First-principles data

Calculations on Hf<sub>2</sub>TiSiO<sub>8</sub> (P2/m) (at 9 GPa) with GGA-PBEsol yield a CBM effective mass of 1.19 m0.
Calculations on SbGaF6 (R-3) with GGA-PBEsol (remark: doubtful) yield a CBM effective mass of 0.74 m0.
Calculations on lanthanum stannate (Fd-3m) (-3% [001] uniaxial strain) with revTPSS yield a CBM effective mass of 0.33 m0.
Calculations on NaIn4I5 (R-3m) with GGA-PBEsol yield a CBM effective mass of 0.38 m0.
Calculations on KGaGeO<sub>4</sub> (I-4) (-2% [110] uniaxial strain) with r²SCAN yield a CBM effective mass of 0.52 m0.
With GGA-PBEsol, we obtain for Na<sub>4</sub>Li<sub>4</sub>HfZrO<sub>8</sub> (P-1) a CBM effective mass of 0.57 m0.
Calculations on KCd2Zn2As3 (R-3m) with r²SCAN (remark: doubtful: the gap is so narrow that the bands may be inverted) yield a CBM effective mass of 0.04 m0.
Calculations on Nb<sub>9</sub>AsO<sub>25</sub> (P4/n) with r2SCAN+rVV10 yield a CBM effective mass of 1.01 m0.
With r2SCAN+D3(BJ), we obtain for C<sub>4</sub>H<sub>4</sub>TlI<sub>3</sub>N<sub>2</sub> (P-1) (at 4 GPa) (remark: doubtful) a CBM effective mass of 0.86 m0.
With r²SCAN, we obtain for cubic cesium lead bromide (+1% [110] uniaxial strain, lateral dimensions fixed) (remark: doubtful: differences from other cells or methods may come from unequal k-meshes, smearings or other settings) a CBM effective mass of 0.23 m0.
With r²SCAN, we obtain for rutile tin dioxide (P4<sub>2</sub>/mnm) ((100) biaxial strain, ε = -2.25%) a CBM effective mass of 0.23 m0. In experiments on unstrained SnO2 (P42/mnm), the electron mass is 0.3 m_e (density-of-states).
Calculations on Au<sub>2</sub>CdSnS<sub>4</sub> (I-42m) with HSE yield a CBM effective mass of 0.06 m0.
With r²SCAN, we obtain for Ba<sub>2</sub>Bi<sub>2</sub>O<sub>5</sub> (P2<sub>1</sub>/c) (at 1.5 GPa) a CBM effective mass of 0.56 m0.
With LDA, we obtain for KPN2 (Fd-3m) a CBM effective mass of 0.48 m0.
Calculations on LiHfRhGe (F-43m) with HSE yield a CBM effective mass of 0.57 m0.
With LAK, we obtain for lutetium tantalate (Cmc2<sub>1</sub>) (+1% [001] uniaxial strain) a CBM effective mass of 1.66 m0.